Computed values

At the DD-PBE0 on HSE06 geometries level, a defect pair of C replacing O and Y replacing Hf in ferroelectric orthorhombic hafnium oxide (charge 0, spin 1/2, on the O site with 4 Hf at a mean 2.18 Å, about C1 symmetry, nucleus: Hf with 6 O at 2.06 to 2.24 Å and 1 C at 2.38 Å, 2.38 Å from the atom with the most spin) (remark: the electron may be partly the host's own) shows an atomic spin population (Voronoi partitioning) of 0.053 electrons. According to RPBE on r2SCAN geometries, Rh replacing Ti in TiN (titanium nitride) in Fm-3m (rich limits set by the pure elements or spontaneous vacancies, ignoring other compounds) (remark: not checked against measurements) has a defect formation energy of dissolved Rh, Ti-rich chemical potentials, bulk Rh reference of 4.59 eV and a defect formation energy of dissolved Rh, N-rich chemical potentials, bulk Rh reference of 2.83 eV. According to PBEsol, rock salt Al0.67Sc0.33N with Zn on 2.08% of the cation sites and Hf on 2.08% of the cation sites (stress-free, one quasi-random Al30Sc16HfZnN48 cell) (remark: the same calculation in r2SCAN+rVV10 missed its lab check) has an E − E$_{wz}$ of 33.5 meV per formula unit. At the transition-state theory with Eckart tunneling on r2SCAN-D4//ωB97X-D3(BJ) level, the gas-phase protolysis MnCp2 + HCOOH → Mn(HCOO)Cp + CpH (remark: the same calculation in ωB97M-V missed its lab check on rates; a ground state's spin is unsure) shows a log10 k$_{HPL}$ at 100 °C (k in cm³/molecule/s) of -10.5, a log10 k$_{HPL}$ at 200 °C (k in cm³/molecule/s) of -11.3, a log10 k$_{HPL}$ at 300 °C (k in cm³/molecule/s) of -11.8 and a log10 k$_{HPL}$ at 400 °C (k in cm³/molecule/s) of -12.2. According to r2SCAN+rVV10, the reaction O(surface) + 2 HCl(g) → 2 Cl(surface) + H2O(g) on initially clean monoclinic WO$_3$(001) with 2.8 O per nm² each replaced by 2 Cl (1.08 nm² cell) (remark: not checked against measurements) has an average reaction energy from zero to this coverage of -0.64 eV and a mean ΔE$_{rxn}$ from 1.8 nm⁻² up to this coverage of -0.65 eV. At the r2SCAN+rVV10 on r2SCAN geometries level, the recoil ejection of SiCl from the surface of β-Si$_3$N$_4$(0001) slab with 6.0 Cl atoms and 6.0 NH groups per nm² (kick along the outward normal to the group SiCl as a whole, which has 3 Si-N bonds to the surface and whose Si lies 1.80 Å below the highest atom, 1.50 nm² cell at 0 K) (remark: not checked against measurements) shows a ΔE for removal of neutral SiCl to infinity (all atoms frozen) of 13.00 eV. At the r2SCAN+rVV10 on rescaled rev-vdW-DF2 geometries level, S in place of one Al atom in the top plane of the Al-terminated NiAl(100) surface (remark: the same calculation in rev-vdW-DF2 missed its lab check on pure metals; the clean slab may be magnetic; metastable, as the impurity lies over 1 eV lower away from the site) shows an energy to replace one aluminum atom with sulfur, using gaseous H$_2$S minus H$_2$ as the source and solid aluminum as the sink of 0.28 eV. At the PBE0-D4//rev-vdW-DF2 level, solid Ca(C5Me5)2(thf)2 (molecular crystal, space group C2/c, 4 formula units per primitive cell, hypothetical packing copied from the Sr analogue) (remark: the same calculation in rev-vdW-DF2 missed its lab check on differences between like compounds) shows an electronic energy change on sublimation (no vibrational terms) of 141.4 kJ mol⁻¹, a latent heat of sublimation at 298 K, estimated by subtracting 2RT from the static energy of 136.5 kJ mol⁻¹ and a D4 dispersion correction to the static sublimation energy of 150.9 kJ mol⁻¹. At the PBEsol level, the band of the rock of CH2 bonded to C and N (mixed with the C-C stretch of CH2 bonded to C and N; the 3rd highest in wavenumber of 4 such; one mode per cell) at the reacting site after the step O-H* + SiMe3(NC4H8) → O-SiMe2(NC4H8)* + CH4 on α-cristobalite SiO$_2$(101) surface with 4.9 single silanol groups per nm² (1.6 nm² cell) (remark: not checked against measurements; the product may have lower forms) shows an out-of-plane IR intensity per cell of 1.0 km/mol. At the ωB97M-V//ωB97X-D3(BJ) level, the gas-phase dissociation MgCp(CF3)⁻ → MgCp + CF3⁻ (remark: not checked against measurements) shows a ΔE of dissociation at 0 K of 1.66 eV. According to LAK on r2SCAN geometries, a Ga atom (bonded to 5 O; 4.00 Å from the defect) at an O vacancy (charge 0; the missing O was bonded to 1 In and 2 Ga; nearest metals In at 1.8 Å, Ga at 1.8 Å, Ga at 2.7 Å, Ga at 3.0 Å and In at 3.6 Å) in amorphous oxide of In and Ga in the atomic ratio 2:1 (remark: such values missed their lab check; a learned potential made the glass; the structure isn't a minimum in HSE06; it may ionize in a larger cell) has a gallium-71 quadrupolar coupling C_Q of 12.5 MHz. According to LAK on r2SCAN geometries, an O atom (bonded to 3 Zn; 2.98 Å from the defect) at an O vacancy holding one H (charge -1; as H on metal; the missing O was bonded to 5 Zn; nearest metals Zn at 2.0 Å, Zn at 2.0 Å, Zn at 2.2 Å, Zn at 2.4 Å and Zn at 2.5 Å) in amorphous oxide of Ga and Zn in the atomic ratio 1:5 (remark: such values missed their lab check; a learned potential made the glass; it may ionize in a larger cell; metals trap two of the electrons, and in HSE06 such forms are almost never as stable as charge +1) has a C_Q(¹⁷O) of 3.04 MHz.